First-principles data

Crystal & Symmetry & System & Method & Result \\
\hline
O3-TiNaO2 & - & Co_{Ti}, 1-in-7 replacement & LDA & density of states N(E) averaged over approximately EF ± 0.4 eV 0.388 states/eV per atom \\
HfSnSi2O8 & I-4m2 & - & r2SCAN+rVV10 & average electron effective mass 0.43 mₑ \\
hcp Sc & - & - & rSCAN & density of states N(E) averaged over approximately EF ± 0.2 eV 1.832 states/eV per atom; mean magnitude of the group velocity on the Fermi surface 2.475 10⁵ m/s \\
MoTa3S8 & - & two-dimensional crystal & MACE-MPA-0 (machine-learned potential) & ΔHf -1.01 eV per atom \\